At the WC level, HfZr3N4 (No. 221) shows a DOS near E_F (about ±0.4 eV) of 0.330 states/eV per atom.
At the r2SCAN+D3(BJ) level, an antimony-on-sulfur substitution (next to 3 W) in TaWS4 (No. 187) (Sb doping level: 6.25%) shows a DOS near E_F (about ±0.4 eV) of 0.497 states/eV per atom.
At the DFT-PBEsol level, Pt3Te3SeS2 (No. 146) shows a DOS near E_F (about ±0.4 eV) of 0.290 states/eV per atom and a Pt3Se4S2–Pt3Te4S2 mixing energy (R3 endmembers as reference) of -4.355 meV/atom.
According to PBE+D3(BJ), VSe2 (No. 164) has a DOS near E_F (about ±0.4 eV) of 0.637 states/eV per atom, a spin polarization ratio near the Fermi energy of 2.69 % and a max. atomic spin moment m_s of 0.451 μB.
At the DFT-PBEsol level, a neutral interstitial fluorine atom in ZnGePAs (No. 160) (supercell size: 28 atoms) shows a DOS near E_F (about ±0.4 eV) of 0.136 states/eV per atom.
According to GFN1-xTB (tight binding), an arsenic-on-selenium substitution (site 4 of 4) in TiPt2S2Se4 (No. 156) (As doping level: 6.25%) has a DOS near E_F (about ±0.4 eV) of 0.881 states/eV per atom.
At the rSCAN level, a sheet of CuAl2S4 shows a DOS near E_F (about ±0.4 eV) of 0.340 states/eV per atom.
According to DFT (LDA), a neutral vacant antimony site in GaBNSb (No. 160) (supercell size: 28 atoms) (remark: doubtful: the average over energy may be far from the value at the Fermi level itself, and can even change the other way) has a DOS near E_F (about ±0.4 eV) of 0.129 states/eV per atom.
At the LAK level, WIr3O8 (Immm) shows a DOS near E_F (about ±0.4 eV) of 0.398 states/eV per atom.
According to DFT-r2SCAN, a neutral Ru-on-Al antisite in TiRu2Al (P4/mmm) (32-atom cell) (remark: doubtful: the average over energy may be far from the value at the Fermi level itself, and can even change the other way) has a DOS near E_F (about ±0.4 eV) of 0.536 states/eV per atom.
According to DFT-PBEsol, a neutral Ti vacancy (next to 12 Co, 2 Nb and 2 Ti) in Ti3NbCo8 (P-4m2) (24-atom cell) has a DOS near E_F (about ±0.4 eV) of 1.403 states/eV per atom.
At the DFT-PBEsol level, Nb5C2N3 (No. 187) shows a DOS near E_F (about ±0.4 eV) of 0.418 states/eV per atom, a modulus of rigidity (Hill average) of 183.2 GPa, a modulus of elasticity (Hill average) of 460.2 GPa, an elastic constant C11 of 555.1 GPa, an elastic constant C12 of 204.7 GPa and an elastic constant C13 of 130.9 GPa.
At the DFT-PBE level, Ba8Bi2AsP (No. 38) shows a DOS near E_F (about ±0.4 eV) of 0.610 states/eV per atom.
According to DFT-PBE, Sc (Fm-3m) has a DOS near E_F (about ±0.4 eV) of 1.874 states/eV per atom, a modulus of rigidity (Hill average) of 21.62 GPa, a modulus of elasticity (Hill average) of 57.02 GPa, an elastic constant C11 of 70.08 GPa, an elastic constant C12 of 43.53 GPa and an elastic constant C44 of 29.98 GPa. In experiments on Sc (P63/mmc), the Young's modulus is 75.2 GPa (298 K). In experiments on Sc (hexagonal, P63/mmc), the shear modulus is 29.1 GPa.
At the DFT-PBE level, 1T-PtTe2 shows a DOS near E_F (about ±0.4 eV) of 0.377 states/eV per atom.
According to TPSS, Sn3SiGe4 (No. 215) (remark: doubtful) has a DOS near E_F (about ±0.4 eV) of 0.048 states/eV per atom.